According to HSE06, tetragonal Zn2SnSiAs4 (I-42m) (+1.6% biaxial strain in the (001) plane) has a lattice constant a of 5.802 angstrom, a cell length c of 11.32 angstrom, a ρ of 5.030 g/cc, an average nearest-neighbour interatomic distance of 2.443 angstrom, a shortest bond length from Si to its first coordination sphere of 2.391 angstrom and a maximum first-shell bond length around silicon of 2.391 angstrom.
According to HISS, TaNiCuSi2 (I-4m2) has a density of states N(E) averaged over approximately E_F ± 0.2 eV of 0.143 states/eV per atom.
According to r2SCAN, rhombohedral PdAu2Zn2 (R-3m) has an average volume per atom of 15.5 Å³ per atom.
According to HSE06, Ca2PdH4 (I4/mmm) has an elastic Debye temperature θ_D of 401.6 K.